r2SCAN meta-GGA predicts that NaCdF3 (R3c, #161) (+2% strain applied along the [11-20] axis) has a median energy of the optical transitions of 12.75 eV, an energy relative to the unstrained cell of 0.848 meV/atom and a uniaxial stress, positive in tension of 1.096 GPa.
r2SCAN meta-GGA gives chalcopyrite-type CuPN2 (+2.4% biaxial strain parallel to (001)) a median energy of the optical transitions of 8.324 eV, an energy relative to the unstrained cell of 8.718 meV/atom and a mean in-plane stress, positive in tension of 6.203 GPa.
r2SCAN meta-GGA gives CdZn3O4 (P-4m2) a median energy of the optical transitions of 5.233 eV.
HSE06+BSE gives cubic strontium titanate (Pm-3m, #221) (applied [001]–[110] shear of +3%) a median energy of the optical transitions of 5.865 eV.
MS-B86bl gives molybdenum trioxide-II (-0.5% biaxial strain parallel to (001)) a median energy of the optical transitions of 5.658 eV.
mBJ predicts that BaAgPSe4 (I-4, #82) has a median energy of the optical transitions of 5.950 eV.
r2SCAN meta-GGA gives Cu2SiSe3 (Cc, #9) a median energy of the optical transitions of 3.841 eV and an energy relative to the Imm2 order of -8.114 meV/atom.
r²SCAN+D4 predicts that SeO2 (selenium dioxide) (Pmc21, #26) (-0.75% biaxial strain parallel to (100)) has a median energy of the optical transitions of 7.502 eV.